BeCd4SSe4 (11-20) [R3m, rhombohedral], film 8.2 angstroms in thickness by PET-OMAD-S+D3(BJ) (machine-learned potential) → γ_surf 0.5 J/m^2